| compound | symmetry | method | result |
|---|---|---|---|
| Co2Pt7 | Fmmm | r²SCAN + SOC | magnetocrystalline anisotropy constant 0.52 MJ/m³; MAE 0.21 meV per magnetic atom; anisotropy field 2.3 T; hardness parameter κ 1.42; BH_max limit 65 kJ/m³ |
| triclinic Ca₂MgMn₂O₈·2H₂O | P1̄ | r²SCAN + SOC | magnetocrystalline anisotropy constant 0.0094 MJ/m³; MAE 0.0057 meV per magnetic atom |
| tetragonal Fe₂NbPd | P4/mmm | r²SCAN + SOC | magnetocrystalline anisotropy constant 2.00 MJ/m³; MAE 0.34 meV per magnetic atom; anisotropy field 8.3 T; hardness parameter κ 2.63; BH_max limit 72 kJ/m³ |
| orthorhombic ordered Cr₂Ga₀.₅Al₀.₅ | Cmmm | r²SCAN + SOC | magnetocrystalline anisotropy constant 0.12 MJ/m³; MAE 0.015 meV per magnetic atom |
| Mn2Ni5Sn | Pbam | r²SCAN + SOC | magnetocrystalline anisotropy constant 0.16 MJ/m³; MAE 0.014 meV per magnetic atom; anisotropy field 0.32 T; hardness parameter κ 0.37; BH_max limit 228 kJ/m³ |
| rhombohedral Co₂La₃Ni₇ | R3̄m | r²SCAN + SOC | magnetocrystalline anisotropy constant 1.11 MJ/m³; MAE 0.63 meV per magnetic atom |
| triclinic AlO₆Ti₂V | P1 | r²SCAN + SOC | magnetocrystalline anisotropy constant 0.018 MJ/m³; MAE 0.0056 meV per magnetic atom |
| CoRhGa2 | P4/mmm | r²SCAN + SOC | magnetocrystalline anisotropy constant 0.038 MJ/m³; MAE 0.012 meV per magnetic atom |
| tetragonal Fe₂NiRh₉ | P4/mmm | r²SCAN + SOC | magnetocrystalline anisotropy constant -0.94 MJ/m³; MAE -0.31 meV per magnetic atom |
| tetragonal GaIrRhV | I4̄m2 | r²SCAN + SOC | magnetocrystalline anisotropy constant 0.21 MJ/m³; MAE 0.14 meV per magnetic atom |
| ScCo2Zn4 | I4/mmm | r²SCAN + SOC | magnetocrystalline anisotropy constant 0.29 MJ/m³; MAE 0.087 meV per magnetic atom |
| CrPd2Pt9 | P4/mmm | r²SCAN + SOC | magnetocrystalline anisotropy constant -2.67 MJ/m³; MAE -3.0 meV per magnetic atom |
| tetragonal Ag₂MnPd₉ | P4/mmm | r²SCAN + SOC | magnetocrystalline anisotropy constant -0.16 MJ/m³ |
| orthorhombic Hf₃Mn₄P₄ | Immm | r²SCAN + SOC | magnetocrystalline anisotropy constant 0.089 MJ/m³; MAE 0.022 meV per magnetic atom |
| hexagonal Co₃YZn₂ | P6/mmm | r²SCAN + SOC | magnetocrystalline anisotropy constant 0.33 MJ/m³; MAE 0.060 meV per magnetic atom; anisotropy field 1.5 T; hardness parameter κ 1.17; BH_max limit 59 kJ/m³ |
| tetragonal CoCu₃Ti₈ | P4/mmm | r²SCAN + SOC | magnetocrystalline anisotropy constant -0.013 MJ/m³; MAE -0.015 meV per magnetic atom |